According to r2SCAN+rVV10, the reaction La-O + NH3 → La-NH2 + H-O of one molecule with one La-O bond in amorphous phase of La<sub>2</sub>Si<sub>2</sub>O<sub>7</sub> (at one 2.16 Å bond picked for a low transition state and for a low product, with the attacked La bonded to 6 O, and the leaving O to 3 La at angles of 127° and 138° to the bond, in the product) (remark: a learned potential made the glass; other bonds change too; the attacked bond doesn't fully break) has a distance from the attacked La to the leaving O of 2.36 Å, a distance from the attacked La to the molecule's N of 2.47 Å, a distance from the molecule's N to the transferred H of 2.83 Å and a distance from the leaving O to the transferred H of 0.98 Å.